First-principles data

optB88-vdW//r2SCAN+rVV10 predicts that the reaction Si(OH)(OtBu)3 → Si(OtBu)3* + OH* (Si(OH)(OtBu)3 = tris(tert-butoxy)(hydroxy)silane) at a full inhibitor layer of aniline (bound by aniline → C6H6N* + ½ H2; 2.6 per nm²) on bare Mo(110) (1.54 nm² cell) (remark: not checked against measurements; a product has no bond to the surface, and might desorb; other bonds change too; the inhibitors move aside, over an unknown barrier) has an energy of the adsorbed products relative to the separated reactants of 0.47 eV. optB88-vdW//r2SCAN+rVV10 gives the reaction CoCp(CO)2 → Co(C5H5)(CO)* + CO* (CoCp(CO)2 = dicarbonyl(cyclopentadienyl)cobalt) at a full inhibitor layer of acetylacetone (enol) (bound by Hacac → C5H7O2* + ½ H2; 2.7 per nm²) on clean (111) surface of copper (1.48 nm² cell) (remark: not checked against measurements; the inhibitors move aside, over an unknown barrier) an energy of the adsorbed products relative to the separated reactants of -0.48 eV. optB88-vdW//r2SCAN+rVV10 predicts that the reaction [C7H5O2]* + Ru(tmm)(CO)3 → [C7H5O2]Ru(tmm)(CO)2* + CO (Ru(tmm)(CO)3 = tricarbonyl(trimethylenemethane)ruthenium) at a full inhibitor layer of benzoic acid (bound by PhCOOH + OH* → C7H5O2* + H2O; 3.4 per nm²), less one molecule per cell, on amorphous SiO2 with 4.1 OH per nm² (1.45 nm² cell) (remark: not checked against measurements; one patch of a glass that a learned potential made; the slab has a lower form) has an energy of the adsorbed products relative to the separated reactants of 0.22 eV and a ΔE_r for non-interacting reactants going to non-interacting products of 0.40 eV. rev-vdW-DF2//r2SCAN+rVV10 gives the reaction Ge-H* + MoF6 → Ge-F* + MoHF5 on Ge(100)-(2×1) with two H per dimer, one on each dimer atom (1.28 nm² cell) (remark: not checked against measurements) an energy of the adsorbed products relative to the separated reactants of 0.25 eV, a ΔE_r for non-interacting reactants going to non-interacting products of 0.90 eV and a byproduct desorption energy, E_des of 0.65 eV. HSE06-D3(BJ)//r2SCAN+rVV10 predicts that the reaction O-H* + MoOCl4 → O-MoOCl3* + HCl on (001)-oriented monoclinic HfO2 with an aminated surface of 3.8 NH2 bridges and 3.8 OH bridges per nm² (1.06 nm² cell) (remark: not checked against measurements; the slab has a lower form) has a ΔE_r for non-interacting reactants going to non-interacting products of -0.47 eV. HSE06-D3(BJ)//r2SCAN+rVV10 predicts that the reaction Si-H* + MoOCl4 → Si-MoOCl3* + HCl on H-terminated Si(110) (one H per top-layer Si atom) (1.25 nm² cell) (remark: not checked against measurements; its electronic state is in doubt) has an energy of the adsorbed products relative to the separated reactants of 0.20 eV and a byproduct desorption energy, E_des of 0.27 eV. HSE06-D3(BJ)//r2SCAN+rVV10 predicts that the reaction Ge-H* + PH2(tBu) → Ge-PH2* + isobutane (PH2(tBu) = (tert-butyl)phosphine) on hydrogen-passivated Si0.5Ge0.5(100)-(2×1) surface with a single H on every dimer atom (1.22 nm² cell) (remark: not checked against measurements; one random arrangement of the alloy) has an energy of the adsorbed products relative to the separated reactants of -1.18 eV, a ΔE_r for non-interacting reactants going to non-interacting products of -0.93 eV and a byproduct desorption energy, E_des of 0.25 eV. RPBE//r2SCAN+rVV10 gives the reaction C8H20NSi* + H2 → SiMe2(nBu)(NMe2) + H* at a full inhibitor layer of butyl(dimethylamino)dimethylsilane (bound by SiMe2(nBu)(NMe2) → SiC8H20N* + ½ H2; 2.0 per nm²) on clean (110) surface of tungsten (1.48 nm² cell) (remark: r2SCAN+rVV10 missed its lab check on layers' densities and losses) an energy of the adsorbed products relative to the separated reactants of -0.49 eV, a ΔE_r for non-interacting reactants going to non-interacting products of -2.27 eV and a byproduct desorption energy, E_des of -1.78 eV. optB88-vdW//r2SCAN+rVV10 gives the reaction O-[C6H11]* + Hf(NMe2)4 → O-Hf(NMe2)3* + [C6H11]NMe2 (Hf(NMe2)4 = tetrakis(dimethylamido)hafnium) at a full inhibitor layer of 3-hexyne (bound by hexyne + H* → C6H11*; 2.7 per nm²), less one molecule per cell, on amorphous WO3 surface bearing 4.1 OH groups per square nanometer, a model of the native oxide on W metal (1.46 nm² cell) (remark: not checked against measurements; its electronic state is in doubt; one patch of a glass that a learned potential made) an energy of the adsorbed products relative to the separated reactants of -2.33 eV. optB88-vdW//r2SCAN+rVV10 predicts that the reaction Ru(EtCp)* + H2 → RuH* + EtCpH on amorphous TiO2 carrying chemisorbed O-Ru(EtCp)* (from Ru(EtCp)(NC4H4) + O-H*, pyrrole eliminated), 4.1 OH per nm² (1.46 nm² cell) (remark: not checked against measurements; one patch of a glass that a learned potential made) has a ΔE_r for non-interacting reactants going to non-interacting products of 1.86 eV. optB88-vdW//r2SCAN+rVV10 gives the reaction C4H10N* + H2 → BuNH2 + H* at a full inhibitor layer of butylamine (bound by BuNH2 → C4H10N* + ½ H2; 2.5 per nm²) on clean (0001) surface of ruthenium (1.57 nm² cell) (remark: r2SCAN+rVV10 missed its lab check on layers' densities and losses) an energy of the adsorbed products relative to the separated reactants of -1.08 eV, a ΔE_r for non-interacting reactants going to non-interacting products of 0.37 eV and a byproduct desorption energy, E_des of 1.45 eV. r2SCAN+rVV10 gives the reaction Ru(EtCp)2 → C14H17Ru* + H* (by C-H scission; Ru(EtCp)2 = bis(ethylcyclopentadienyl)ruthenium) at a full inhibitor layer of ethanol (bound by EtOH + OH* → C2H5O* + H2O; 3.4 per nm²), less one molecule per cell, on amorphous MoO3 with 4.1 OH per nm² (a model of molybdenum's native oxide) (1.46 nm² cell) (remark: not checked against measurements; one patch of a glass that a learned potential made) an energy of the adsorbed products relative to the separated reactants of -1.28 eV. optB88-vdW//r2SCAN+rVV10 gives the reaction Ru(chd)(CO)3 → Ru(chd)(CO)2* + CO* (Ru(chd)(CO)3 = tricarbonyl(1,3-cyclohexadiene)ruthenium) at a full inhibitor layer of aniline (bound by aniline → C6H6N* + ½ H2; 4.5 per nm²), less one molecule per cell, on bare TiN(100) (1.78 nm² cell) (remark: not checked against measurements) an energy of the adsorbed products relative to the separated reactants of 0.00 eV. r2SCAN+rVV10 predicts that the reaction O-H* + Hf(NMe2)4 → O-Hf(NMe2)3* + HNMe2 (with further changes of bonds; Hf(NMe2)4 = tetrakis(dimethylamido)hafnium) on GaN(0001) with three OH and one H2O per four surface Ga atoms (1.05 nm² cell) (remark: not checked against measurements; the polar slab has an unscreened field; the slab has a lower form) has an E(separated products) − E(separated reactants), with the surface annealed of -4.30 eV. rev-vdW-DF2//r2SCAN+rVV10 predicts that the reaction Ru(EtCp)(NC4H4) → Ru(NC4H4)* + EtCp* (Ru(EtCp)(NC4H4) = (ethylcyclopentadienyl)(pyrrolyl)ruthenium) on clean (111) surface of platinum (1.07 nm² cell) (remark: not checked against measurements; its electronic state is in doubt) has an energy of the adsorbed products relative to the separated reactants of -2.27 eV. r2SCAN+rVV10 gives the reaction MoCl5 → MoCl4* + Cl* at a full inhibitor layer of ethanol (bound by EtOH + OH* → C2H5O* + H2O; 4.5 per nm²) on hydroxylated m-ZrO2(-111) with 4.5 bridging OH/nm² (1.33 nm² cell) (remark: not checked against measurements; in the adsorbed product the ligand only bridges to the surface) an energy of the adsorbed products relative to the separated reactants of -1.18 eV.